Computed values

Compound  Symmetry  System  Theory  min. optical phonon freq. at Γ (imag. as negative) [1/cm]
Ga₂In₂BN₅  Imm2, no. 44  -  HSE06 hybrid DFT  -285.2
GaAlB₂P₄  Pm, no. 6  (100) in-plane biaxial strain of -2.4%, no out-of-plane cell relaxation  r2SCAN meta-GGA  85.79
BaS2  I4/mcm  -  DFT (PBEsol)  -36.41
InGaPSb  R3m  +3.6% uniaxial strain along [0001]  r2SCAN meta-GGA  36.30